Computed values

ωB97M-V//ωB97X-D3(BJ) run on ligand-exchange intermediate for RuHCl(CO)3(g) + AlH3(g) → RuH2(CO)3(g) + AlH2Cl(g), 2S+1 = 1, both reactant-side and product-side bonds present (remark: not checked against measurements) finished: relative enthalpy at 298 K (vs. separated reactants) = -228.9 kJ mol⁻¹
PBE0-D3(BJ)//ωB97X-D3(BJ) run on reactant complex of the gas-phase oxidative addition CuCp + SiH2Cl2 → Cu(SiH2Cl)CpCl, total electron spin 0 (remark: not checked against measurements) finished: relative enthalpy at 298 K (vs. separated reactants) = -103.5 kJ mol⁻¹
PW6B95-D3(BJ)//ωB97X-D3(BJ) run on intermediate local minimum on the potential energy surface for the gas-phase addition OsO4 + BCl3 → OsO3(BCl2O)Cl, 2S+1 = 1, both reactant-side and product-side bonds present (remark: not checked against measurements) finished: relative enthalpy at 298 K (vs. separated reactants) = 29.3 kJ mol⁻¹
ωB97M-V//ωB97X-D3(BJ) run on the product complex of the gas-phase silylation HfI4 + SiH2Cl2 → Hf(SiHCl2)I3 + HI, singlet (remark: not checked against measurements) finished: relative enthalpy at 298 K (vs. separated reactants) = 146.7 kJ mol⁻¹